formula  system  theory  remark  Zr 3d5/2 binding energy (referenced to the vacuum level of the adsorbate-free surface, calibrated to one measured line) [eV]
hydroxylated monoclinic ZrO2(-111) surface (4.5 bridging OH/nm²)  surface Zr atom (bonded to 6 O and H, and to C of the adsorbate; 1.3 Å below the adsorbate-free surface's top heavy atom) beside intact adsorbed ZnEt2, surface coverage 0.75 nm⁻²  r2SCAN ΔSCF on r2SCAN+rVV10 geometries  its lab check passed, but had no case like this; its calibration, in a metal, may not carry over; a bond of the surface opens; less sure for a transition metal in a compound  186.28